With MS2, we obtain for LaYTa2O8 [P2] (remark: doubtful: it includes the strain energy of another functional's geometry) a formation energy referenced to the P2/c phases of YTaO4 and LaTaO4 of 12.23 meV/atom.